Simulation summary

F at the Σ3 (112)[1-10] symmetric tilt grain boundary (coherent twin) in bcc W, substituting for W, 1.36 solute atoms per nm² / PBEsol with spin–orbit coupling + Landauer transport (remark: the same calculation in r2SCAN missed its lab check on pure metals' clean boundaries; may not be converged) / additional specific resistance due to the solute 0.22 fΩ m² / RA 1.41 fΩ m² / mean probability of electron backscattering at the interface 52.4 % / Landauer conductance divided by cross-sectional area 0.3719 ×10¹⁵ S/m²
sulfur at a Σ5 (001) twist grain boundary in face-centered cubic iridium, substitutional solute on the Ir site, 1.35 atoms nm⁻² / PBEsol with spin–orbit coupling + Landauer transport (remark: the same calculation in r2SCAN missed its lab check on pure metals' clean boundaries; may not be converged) / additional specific resistance due to the solute 0.075 fΩ m² / RA 0.687 fΩ m² / mean probability of electron backscattering at the interface 56.9 % / Landauer conductance divided by cross-sectional area 0.8288 ×10¹⁵ S/m²